## TaRuPt2 (P4/mmm)
r2SCAN meta-GGA results
near-Fermi-level density of states (DOS, window half-width ≈ 0.4 eV): 0.511 states/eV per atom

## Ba2AuO2Br(11-20) slab (R-3m), film 8.6 angstroms in thickness
SCAN+rVV10 results
EA: 1.27 eV